First-principles data

| Formula | Space group | Case | Method | Remark | Result |
|---|---|---|---|---|---|
| Fe2CoPt3 | P4/mmm, tetragonal | Pd_{Pt} (site 3 of 4), 16.7% Pd doping | optPBE-vdW | - | DOS within ~0.4 eV of E_F 0.933 states/eV per atom; degree of spin polarisation around E_F -44.93 %; net μ_spin per cell 16.93 μB; largest local magnetic moment (spin contribution) 2.827 μB |
| Fr2Tl3I5 | C2/m, monoclinic | (010) surface plane, thickness t = 7.6 Å | r2SCAN+D3(BJ)-ATM | - | conduction band minimum below the vacuum level 1.90 eV |
| Zn3Ga2Ge3N8 | P-4, tetragonal | - | HSE06 hybrid DFT | doubtful: it includes the strain energy of another functional's geometry | formation enthalpy -0.33 eV atom⁻¹ |
| MgSbSe2I | C2/m, monoclinic | (100) surface plane, thickness t = 19.8 Å | DFT (PBEsol) | - | surface formation energy 0.26 J m⁻² |
| Zr2Co2Li | Immm, orthorhombic | - | PET-OMat-S (machine-learned potential) | - | volume per atom 15.7 Å^3/atom |
| Zr3VN4 | R-3m, rhombohedral | Bi_{V}, on 1 of 4 sublattice sites | r2SCAN meta-GGA | doubtful: the cells may be in different spin or electronic states, so their differences needn't come from the stated change | substitution energy E_sub 4.85 eV |
| gadolinium aluminate perovskite | Pnma, orthorhombic | (100) surface plane, thickness t = 10.6 Å | r2SCAN meta-GGA | - | valence band maximum below the vacuum level 6.41 eV |
| Ta2MoCo9 | P4/mmm, tetragonal | - | HSEsol | - | DOS within ~0.4 eV of E_F 0.474 states/eV per atom |
| Ti5Co6Zn | Immm, orthorhombic | - | PET-OMat-S (machine-learned potential) | - | lowest zone-center optical phonon frequency (negative if imaginary) 114.6 cm-1 |
| Ca2Ir2GaAl | C2/c | (001) surface, 4.2 Å film | MACE-MPA-0 (machine-learned potential) | - | surface formation energy 0.89 J m⁻² |
| NiAl7 | Fm-3m, cubic | Zn_{Al} (next to 12 Al), on 1 of 28 sublattice sites | r2SCAN+SOC | - | substitution energy E_sub 0.25 eV |
| BaSO4 | Pnma | (001) surface, 10.7 Å film | r2SCAN meta-GGA | - | conduction band minimum below the vacuum level 0.81 eV |
| TiPtAuCu | I-4m2, tetragonal | Cu_{Ti}^{0}, 32 atoms/cell | DFT (PBEsol) | - | DOS within ~0.4 eV of E_F 0.555 states/eV per atom |
| OsRuP4 | P2/m, monoclinic | (110) surface plane, thickness t = 7.5 Å | DFT (PBEsol) | - | surface formation energy 1.81 J m⁻² |
| In2BP3 | I-4m2, tetragonal | (100) surface plane, thickness t = 3.7 Å | HSE06 hybrid DFT | - | valence band maximum below the vacuum level 5.02 eV |
| ordered Hg0.5Zn0.5Te | Pna21, orthorhombic | Zn_{Hg}^{0}, 32-atom cell, μ_i = μ_i(pure element) | PET-MAD-S 1.6 (machine-learned potential) | - | formation energy E_f -0.68 eV |
| K3CrH6 | Fm-3m, cubic | (110) surface plane, thickness t = 11.9 Å | r2SCAN meta-GGA | - | largest local magnetic moment (spin contribution) 2.331 μB |
| FeIr2Rh | I4/mmm, tetragonal | - | DFT (PBEsol) | - | aggregate compressional wave velocity V_P 5.555 km/s; transverse sound velocity v_t of the polycrystalline aggregate 3.169 km/s; Debye temperature derived from elastic moduli 442.6 K |
| Sr2MgPd4Sb3 | P-4m2, tetragonal | - | EV93 | - | DOS within ~0.4 eV of E_F 0.434 states/eV per atom |
| RhCoNi4Al6 | Pmm2, orthorhombic | V_{Ni}^{0} (site 4 of 4), 24 atoms/cell | HSEsol | - | DOS within ~0.4 eV of E_F 0.247 states/eV per atom; degree of spin polarisation around E_F 7.38 %; largest local magnetic moment (spin contribution) 1.388 μB |
| Cd3Zn3S5Se | P1, triclinic | V_{Zn}^{0} (site 1 of 3), 24 atoms/cell | r2SCAN meta-GGA | doubtful: the moment doesn't fit the electron count, so bands are partly filled on this k-mesh | net μ_spin per cell 1.322 μB; largest local magnetic moment (spin contribution) 0.249 μB |
| In5Cl3I2 | C2/m | (010) surface, 4.8 Å film | DFT-LDA | doubtful: it includes the strain energy of another functional's geometry | surface formation energy 0.18 J m⁻² |
| HfCoP | Pnma, orthorhombic | V_{P}^{0}, 24 atoms/cell | r2SCAN meta-GGA | - | calculated ε(lowest unoccupied) − ε(highest occupied) 0.000 eV |
| cadmium sulfide (CdS) | R3m, rhombohedral | V_{S}^{0} (site 4 of 4), 32-atom host supercell, Cd-rich regime | r2SCAN+SOC | doubtful: it includes the strain energy of another functional's geometry | formation energy E_f 1.50 eV |